{"formula": "C₁₂H₁₀Cl₂HgN₂O₄", "sg": "P-1", "case": "-4.5% biaxial strain in the (001) plane", "xc": "r2SCAN+D3(BJ)", "CBM effective mass [m0]": 4.04}
{"formula": "ScCsSe₂", "sg": "C2/c", "xc": "hybrid DFT (HSE06)", "CBM effective mass [m0]": 1.36}
{"formula": "Hg₃Mg₃Se₂Te₄", "sg": "P3m1", "xc": "DFT (r2SCAN)", "CBM effective mass [m0]": 0.06}
{"formula": "monoclinic TaInO₄", "case": "-1% biaxial strain in the (010) plane", "xc": "DFT-PBEsol", "CBM effective mass [m0]": 1.02}
{"formula": "C₈H₇BrO₂", "sg": "P-1", "case": "at 8 GPa", "xc": "GAM", "CBM effective mass [m0]": 3.85}
{"formula": "C₅H₅Cl₃Ti", "sg": "P2₁/m", "case": "at 2 GPa", "xc": "DFT (r2SCAN)", "remark": "doubtful", "CBM effective mass [m0]": 3.51}
{"formula": "ilmenite-type TiZnO₃", "sg": "R-3", "case": "+1% biaxial strain in the (0001) plane", "xc": "hybrid DFT (HSE06)", "CBM effective mass [m0]": 2.80}
{"formula": "Rb₂GeClBr₅", "sg": "I4mm", "case": "+0.8% biaxial strain in the (001) plane", "xc": "MGGAC", "CBM effective mass [m0]": 0.53}